Simulation summary

ZnTe in F-43m, interstitial Si; G₀W₀@r²SCAN + r²SCAN+rVV10 relaxation energies (remark: a lower state may be missing; spin-orbit coupling matters here, and is left out; a charge may not be stable; not converged with the cell's size; not checked against measurements); trap level Et − Ev (0/−): 1.97 eV; trap level Et − Ev (−/2−): 2.06 eV
near-interface Cu_Ga in an a-Al2O3/a-InGaZnO4 stack, distance from interface 1 into the amorphous InGaZnO4: 1.9 Å; TASK (remark: one site in one model; a metastable level in HSE06; the glass itself may hold the carrier; includes a wider rearrangement of the stack; its depth differs with its charge; the same calculation in HSE06 missed its lab check); +2/+1 trap level above the valence band edge of amorphous InGaZnO4: 0.91 eV
gaseous Rh(CO)(PF3), name: carbonyl(trifluorophosphine)rhodium; ωB97M-V//ωB97X-D3(BJ) (remark: spin-contaminated); contribution of rhodium 4d atomic orbitals to the molecular orbital that loses an electron on vertical ionization: 54 %; contribution of phosphorus 3s atomic orbitals to the molecular orbital that loses an electron on vertical ionization: 11 %; contribution of phosphorus 3p atomic orbitals to the molecular orbital that loses an electron on vertical ionization: 9 %; contribution of carbon 2s atomic orbitals to the molecular orbital that loses an electron on vertical ionization: 7 %; contribution of carbon 2p atomic orbitals to the molecular orbital that loses an electron on vertical ionization: 6 %; contribution of fluorine 2p atomic orbitals to the molecular orbital that loses an electron on vertical ionization: 5 %
zinc-blende indium phosphide, Ge on the In site (Ge_In), each chemical potential set to the energy per atom of the pure element; HSE (remark: not checked against measurements); formation energy for EF in the middle of the band gap: 0.70 eV; stable charge state q at midgap EF: 1 e; defect formation energy ΔHD,q (q = +1, EF = EV): -0.01 eV
step in which adsorbed CH3CN and adsorbed O react to give adsorbed CH2CN and adsorbed OH on Mo(110); r²SCAN+rVV10//rev-vdW-DF2 (remark: the same calculation in rev-vdW-DF2 missed its lab check); barrier height from the separately adsorbed reactants: 1.93 eV
clean Si(001)-(2×1) with a top layer of Ge, reaction AsH3(g) → AsH2* + H* (dissociative adsorption) at the two atoms of one dimer (bare Ge and bare Ge), A = 2.36 nm² per surface cell; transition-state theory on HSE06-D3(BJ)//r²SCAN+rVV10 (remark: r2SCAN+rVV10 missed its lab check on barriers); log₁₀ of the first-order rate constant for reaction from the adsorbed state, in s⁻¹, at 800 °C: 8.8; log₁₀ of the first-order rate constant for reaction from the adsorbed state, in s⁻¹, at 1000 °C: 9.4
diamond cubic silicon, O–N defect pair (O_i–N_Si), charge 0, spin 1/2, about C1 symmetry, nucleus: Si with 4 Si at 2.35 to 2.36 Å, 5.84 Å from the atom with the most spin; DD-PBE0 on HSE06 geometries (remark: the isotropic part lacks core polarization); isotropic part of the ²⁹Si hyperfine tensor: -19.4 MHz; silicon-29 dipolar hyperfine coupling constant (A∥ − A_iso)/2: -2.09 MHz
hexagonal La2O3 in P-3m1, Ge on La's site next to a vacancy of O, in its lowest form at each charge; DD-r²SCAN (remark: its two charges lie on unlike sites or axes; not checked against measurements); trap level Et − Ev (3+/+): 3.30 eV; dε(+3/+1)/dP, referenced to the VBM: -8 meV/GPa; pressure coefficient of the depth of the (+3/+1) charge transition level below the conduction band edge: 11 meV/GPa
InGaZnO4 in the amorphous phase, O atom (neighbours Zn at 1.87 Å (which has 4 O), Zn at 2.01 Å (4 O), Zn at 2.07 Å (6 O), In at 2.14 Å (6 O); 2.59 Å from the defect) at interstitial H (charge 0; as H on metal; nearest metals Zn at 1.9 Å, In at 2.7 Å, Ga at 2.9 Å, Ga at 3.2 Å and In at 3.2 Å); r²SCAN (remark: a learned potential made the glass; the structure isn't a minimum in HSE06; this form is never the stable one in HSE06); ¹⁷O Fermi contact term: -16.1 MHz; ¹⁷O HFC tensor principal value of least magnitude: -7.4 MHz; ¹⁷O hyperfine tensor eigenvalue of second-largest magnitude: -7.5 MHz; principal ¹⁷O HFCC (largest in magnitude): -33.6 MHz
AlN(10-10), with one F on each top Al and one H on each top N, surface Al atom (bonded to 4 N; 2.4 Å below the surface's top heavy atom; one of 6 alike); PBEsol ΔSCF on r²SCAN+rVV10 geometries (remark: its lab check passed, but had no case like this); Al 2p3/2 core-level shift with respect to the substrate line: 0.21 eV
gas-phase oxidative addition Ir(MeCp) + H2O → IrH(MeCp)(OH); ωB97M-V//ωB97X-D3(BJ) (remark: this method missed its lab check on activation energies; strong spin-orbit coupling is left out); 298 K activation enthalpy for the singlet channel measured from the separated-reactant asymptote: -52.3 kJ/mol
Zn(C2H5)2F* on Ru(0001); r²SCAN+rVV10//rev-vdW-DF2 (remark: the same calculation in rev-vdW-DF2 missed its lab check; some starts fell apart, so it may be short-lived); formation energy relative to Zn(s), CH4(g), HF(g) and H2(g): 1.26 eV
Au3Rb2 in Immm, structure optimized with r2SCAN, axes chosen so that c > b > a; r²SCAN with spin–orbit coupling; vF (Fermi-surface average): 9.72 ×10⁵ m/s
one V atom on a suspended graphene membrane with two adjacent carbon atoms missing, adsorbed state, 70-atom supercell of the sheet; r²SCAN+rVV10; Φ (atom side): 4.10 eV
gas-phase reaction CHCCHCHCCH → CHCCHCHCC + H; RPBE//PBE0-D3(BJ) (remark: not checked against measurements); reaction enthalpy at 298 K: 492.8 kJ/mol
YPtP in P-6m2, r2SCAN structure; LAK + Boltzmann transport with a constant relaxation time (remark: the same calculation in r2SCAN missed its lab check on Hall coefficients for a constant mean free path; a component's sign depends on the scattering that is assumed); ordinary Hall coefficient for B ∥ a and ωcτ ≪ 1 at 295 K (RH < 0 for electrons): 0.315 ×10⁻¹⁰ m³/C; RH (ordinary, B → 0, B ∥ c, T = 295 K, negative if electron-like): 16.7 ×10⁻¹⁰ m³/C; ordinary RH at 295 K (low-field limit, directional average, negative if electron-like): 5.78 ×10⁻¹⁰ m³/C
the gas-phase dissociative electron attachment e⁻ + Al(allyl)Me2 → AlMe2⁻ + allyl; r²SCAN-D4//ωB97X-D3(BJ) (remark: not checked against measurements); thermochemical threshold at 0 K: 1.96 eV
Sr-doped ZnO (P63mc, 2.78% of Zn sites substituted, 1.2×10²¹ cm⁻³), neutral dopants arranged periodically, fixed undoped r2SCAN cell, without spin-orbit interaction; HSE06 on r²SCAN geometries (remark: this method missed its lab check); calculated ΔEg on doping (host-like band edges): 0.073 eV
aqueous-phase Ge-O bond scission by HCl in the SiGe oxide model cluster Ge(OH)3-OSi(OH)3, reactants plus 3 explicit H2O, preformed etchant complex conc. 1 M, associative mechanism; PBE0-D3(BJ)/SMD//B3LYP-D4 (remark: this method missed its lab check); reactant-complex free energy at 25 °C, referenced to the free reactants: -2.3 kJ/mol; ΔG_TS1 relative to the sum of the isolated reactants (Ge–Cl bond making, T = 25 °C): 13.3 kJ/mol; Gibbs energy change from the separated reactants to the first intermediate (adduct) at 25 °C: 10.2 kJ/mol; relative free energy of the second transition structure (H transfer) at 25 °C, with the sum of the isolated reactants set to zero: 18.0 kJ/mol; Gibbs free energy of the second intermediate (adduct) relative to the separated reactants at 25 °C: 19.3 kJ/mol; Gibbs energy ΔG of the Ge–O bond-breaking transition state TS3 at 25 °C referenced to infinitely separated reactants: 27.7 kJ/mol
amorphous In-Ga-Zn oxide (In:Ga:Zn = 2:1:1), O atom (bonded to 2 In, 1 Ga and 1 Zn; 3.36 Å from the defect) at interstitial H (charge -1; as H on metal; nearest metals In at 1.8 Å, In at 2.3 Å, Zn at 2.4 Å, Zn at 3.0 Å and Zn at 3.1 Å); LAK on r²SCAN geometries (remark: such values missed their lab check; a learned potential made the glass; usually not the lowest form at this charge; the sign means little, as η is near 1); ¹⁷O NMR quadrupolar coupling parameter C_Q: 1.34 MHz
sapphire (aluminum oxide), N on the O site (N_O), charge +2, spin 1/2, about C1 symmetry, nucleus: Al with 5 O at 1.83 to 1.96 Å and 1 N at 2.11 Å, 2.11 Å from the atom with the most spin; HSE (remark: the isotropic part lacks core polarization); ²⁷Al Fermi contact coupling A_iso: -15.8 MHz; axial part b of the aluminum-27 hyperfine interaction (A∥ = A_iso + 2b): 2.42 MHz
the gas-phase ion-pair formation e⁻ + AlF3 → AlF2⁺ + F⁻ + e⁻; PBE0-D3(BJ)//ωB97X-D3(BJ) (remark: not checked against measurements); thermochemical threshold at 0 K: 11.94 eV
dangling bond of Si3≡Si• type near the Si(001)/Si2N2O interface, 1.0 Å into the Si from interface 2, total charge 0, reaction: Si-H → bare Si + H in a nearby bond; r²SCAN + harmonic transition-state theory (remark: one path at one site in one model; only H's modes are counted; no tunnelling; the same calculation in HSE06 missed its lab check); forward kinetic isotope effect, kH/kD, at 125 °C: 2.0; forward kinetic isotope effect, kH/kD, at 400 °C: 1.7; reverse-rate isotope ratio, H over D, at T = 125 °C: 1.8; reverse-rate isotope ratio, H over D, at T = 400 °C: 1.6
Ti(CH3CH(CH3)O)4 adsorbed on Al-terminated γ-TiAl(110); rev-vdW-DF2 (remark: this method missed its lab check on binding energies); ΔG_ads (harmonic approximation, 200 °C, 10 Pa): -1.37 eV; ΔG_ads (harmonic approximation, 300 °C, 10 Pa): -0.98 eV; ΔG_ads (harmonic approximation, 400 °C, 10 Pa): -0.59 eV